[DFT-PBEsol] CrB-type HfAl in Cmcm: phonon-limited resistivity along the most conductive direction at 300 K = 16.49 μΩ cm, resistivity anisotropy ρ_max/ρ_min = 2.98, electron-phonon resistivity at 77 K in the Ziman approximation = 5.31 μΩ cm, phonon-limited TCR at 300 K = 0.35 % per K, Drude scattering time τ at 300 K = 8.0 fs, PBEsol plasma energy = 4.65 eV
[r2SCAN+rVV10] Ca3BiF4 in P4/mmm: lowest optical phonon frequency ω_opt(Γ) = 73 1/cm, maximum zone-center phonon frequency without the nonanalytic correction = 428 1/cm
[r2SCAN+rVV10] LiBaBr3 in Cmcm: net magnetization = 0.00 μB per atom
[the learned potential PET-MAD, at its own relaxed structure and not DFT's] Tc7GaN2 in P-6m2: volume after relaxation with a machine learning potential = 12.55 Å³/atom, MLIP formation energy (MLIP-relaxed structures) = -0.095 eV per atom, energy relative to competing phases from a machine-learning potential at its own optimized geometries = 126 meV atom⁻¹
[DFT (r2SCAN)] stannous chlorofluoride in Pnma: theoretical Kane energy at the minimum direct band gap = 0.08 eV
[DFT (r2SCAN)] LiP2 in C2/m: density = 2.01 g/cm^3, E_compound − E_competing phases = 60 meV atom⁻¹, cohesive energy per atom = 3.20 eV per atom
[HSE06+D3] Sr4Pb4TeBr14 in Imm2: formation energy = -1.66 eV per atom
[PBEsol, harmonic] NaMgP in P4/nmm, element: Na, at: M: lowest Γ-point optical phonon frequency (PBEsol, negative if imaginary) = 85 1/cm, GGA-PBEsol frequency of the top Gamma-point phonon excluding the LO shift = 358 1/cm, lowest phonon frequency at cell-doubling q-points (PBEsol, negative if imaginary) = 47 1/cm, largest imaginary phonon frequency from PBEsol (shown as negative, 0 if none) = 0 1/cm, PBEsol highest phonon frequency ω_max = 378 1/cm, PBEsol mean phonon frequency ⟨ω⟩ = 200 1/cm
[derived from perturbation theory for the dielectric response (r2SCAN)] Ba2PdTe in R-3m: largest principal refractive index = 2.97, average Born effective charge of Pd = -1.75 e
[anisotropic Eliashberg theory in r2SCAN] CoCuBe2 in P4/mmm: Tc (anisotropic Eliashberg, r2SCAN) = 0.0 K
[r2SCAN+rVV10] chalcopyrite cadmium silicon diarsenide: static dielectric constant κ = 13.7
[r2SCAN+rVV10] CsBi2ClF6 in Amm2 (remark: without LO-TO splitting): ω_max(Γ) = 491 1/cm
[DFT (r2SCAN)] BaIn2P in P4/nmm, wavelength: 633, thickness: 10: minimum principal-axis plasma energy ħω_p,min = 1.91 eV, median-to-maximum ratio of the plasma frequencies along the three principal axes = 1, 633 nm reflectivity = 44 %, quasi-static Q_LSPR (−ε1/ε2) at 633 nm = 0.00, CIE L* = 72, color coordinate a* = -1
[r2SCAN+rVV10] caesium tin iodide in P4/mbm: formation energy = -1.05 eV per atom
[DFT (r2SCAN)] Mg2Ti2AlB10 in P6/mmm: r2SCAN square-wire resistivity ρ (w = 8 nm, T = 300 K) = 16.1 μΩ cm
[r2SCAN+U] Mg3MoO6 in R3: density = 4.20 g/cm^3